4H-SiC [P63mc], Hf on C's site, 4H polytype, hexagonal (h) C site, charge +2, Hf relaxed off the site, like an interstitial beside a vacancy, no free-carrier scattering, 1e20 defects/cm³, averaged over directions / r2SCAN + T-matrix and Boltzmann transport (remark: this method missed its lab check on dopants that give free carriers; the defect's scattering is probably a little low) / decrease in the lattice contribution to the thermal conductivity at 300 K 78 % / Δ(1/κ) at 300 K 8.3 m K/kW
low-density non-crystalline InGaZnO₄ (mass density 5.53 g/cm³), Ga atom (bonded to 4 O; 3.84 Å from the defect) at interstitial H (charge -1; as H on metal; nearest metals Ga at 1.7 Å, Zn at 1.8 Å, Zn at 2.1 Å, Zn at 3.3 Å and Ga at 3.7 Å) / HSE06 on r2SCAN geometries (remark: such values missed their lab check; a learned potential made the glass; usually not the lowest form at this charge; includes a lasting rearrangement of the glass) / ⁷¹Ga NMR quadrupolar coupling parameter C_Q 21.5 MHz
amorphous In-Ga-Zn oxide (In:Ga:Zn = 2:3:1), Ga atom (bonded to 4 O; 3.99 Å from the defect) at an O vacancy (charge +2; the missing O was bonded to 2 In, 1 Ga and 1 Zn; nearest metals Ga at 1.7 Å, Zn at 2.1 Å, In at 2.4 Å, In at 2.5 Å and In at 3.5 Å) / DFT-r2SCAN (remark: such values missed their lab check; a learned potential made the glass; includes a lasting rearrangement of the glass) / ⁷¹Ga NMR quadrupolar coupling parameter C_Q 17.8 MHz / EFG tensor asymmetry 0.18
single Cu-for-Co substitution 0.9 Å under the mixed Co–Si termination of CoSi(100) / BEEF-vdW on rescaled rev-vdW-DF2 geometries (remark: the same calculation in rev-vdW-DF2 missed its lab check on pure metals) / seg. energy (ref. like site at depth 4.3 Å, negative favors this site) -0.37 eV
rutile TiO2 with 1 Zn for Ti and 1 O vacancy in 12 formula units, lowest arrangement found, stress-free, space group Pm, the ideal rutile cell's axes a ≤ b, single domain at 0 K and fixed strain / r2SCAN+rVV10 with PBEsol's Born charges and ε∞ (remark: this method missed its lab check; the cell is polar, so this may be a frozen ferroelectric's response; undoped rutile TiO2 comes out much too soft) / relative permittivity εr in the c direction from the D–E chord between ±1 MV/cm 208 / field-induced polarisation along c at 1 MV/cm, stiffer sense 17.24 μC/cm2 / capacitive energy density on charging to 1 MV/cm along +c or −c, whichever is dielectrically stiffer 6.97 J/cm³ / induced polarization at 1 MV/cm in the softer direction along the c axis 19.38 μC/cm2 / stored energy density at 1 MV/cm along c (softer field polarity) 8.24 J/cm³
a-Al₂O₃ (7.2 OH/nm²), surface O atom (bonded to H and Al, and to Ga of the adsorbate; level with the adsorbate-free surface's top heavy atom) beside intact adsorbed GaMe3, surface coverage 0.90 nm⁻² / r2SCAN on r2SCAN+rVV10 geometries (remark: one small patch, and a learned potential made the glass; the surface is metastable, as it has a lower form; a bond of the surface opens) / ground-state q_Bader(O) -1.43 e / O Bader charge (core-hole state, incl. hole charge) -1.01 e
amorphous ternary oxide containing indium and gallium in a mole ratio of 1 to 2, O atom (bonded to 3 In and 1 Ga; 3.90 Å from the defect) at interstitial H (charge +1; as a hydroxyl; nearest metals Ga at 2.3 Å, In at 2.5 Å, In at 2.5 Å, Ga at 2.7 Å and Ga at 2.9 Å) / HSE06 on r2SCAN geometries (remark: such values missed their lab check; a learned potential made the glass) / electric quadrupole coupling constant C_Q of the O-17 nucleus -3.26 MHz
HF-treated ZnO(101̄0) (wurtzite, bare before treatment, 4.5 molecules adsorbed per nm²), A = 1.34 nm² per surface cell / r2SCAN+rVV10 (remark: a rebuilt layer, which a real surface needn't reach; from a provisional projection) / mean ICOHP per F–Zn bond, added F with 3 Zn neighbours -1.19 eV / avg. F-Zn bond order from ICOBI, added F on 3 Zn 0.13
oxygen vacancy near the a-SiO₂/a-InGaZnO₄ interface (model 2), site with 1 Ga, 1 In and 1 Zn neighbors in amorphous InGaZnO₄, 3.4 Å away from interface 2, electron chemical potential at the a-InGaZnO₄ VBM, with respect to O₂ molecules / DFT-HSE06 (remark: one site in one model; not checked against measurements) / formation energy of the +1 charge state 1.96 eV / formation energy of the 0 charge state 4.01 eV
surface reaction RuCl₂(CO)₃_ads → RuCl(CO)₃_ads + Cl_ads on single-crystal Ru(0001) / RPBE//rev-vdW-DF2 (remark: it probably has a faster way to split; further bonds break past the saddle) / activation barrier relative to the adsorbed reactant 0.01 eV / Ea,app (from the gas-phase reactant) -2.68 eV
Ga in place of one Ta atom 0.8 Å below the Si-terminated TaSi2(10-12) surface, Ga relaxes off the site / rev-vdW-DF2 (remark: this method missed its lab check on pure metals) / substitutional impurity formation energy (μ_Ga set by gaseous GaH₃ minus 3/2 H₂, μ_Ta by bulk solid Ta) 0.19 eV / seg. energy (ref. like site at depth 4.2 Å, negative favors this site) -2.20 eV
SiH2Br2 adsorbed on Si-terminated tetragonal MoSi2(112) / detailed balance with unit sticking on r2SCAN+rVV10//rev-vdW-DF2 (remark: the same calculation in rev-vdW-DF2 missed its lab check on binding energies) / log10(kd/s⁻¹) for desorption at 200 °C 11.8 / log10(kd/s⁻¹) for desorption at 300 °C 12.5 / log10(kd/s⁻¹) for desorption at 400 °C 13.0